Calculated properties

hexagonal Cs3MgTiBr9 in P6_322, wavelength: 589 by HSE06 -> 589 nm refractive index calculated with the HSE06 hybrid functional 2.00, HSE06 birefringence at 589 nm 0.019
orthorhombic PbHfS3 in Cmcm, wavelength: 589 by HSE06 -> 589 nm refractive index calculated with the HSE06 hybrid functional 3.24, HSE06 birefringence at 589 nm 0.150
cubic Ba2ZrTeO6 in Fm-3m, wavelength: 589 by HSE06 -> 589 nm refractive index calculated with the HSE06 hybrid functional 2.30, HSE06 birefringence at 589 nm 0.000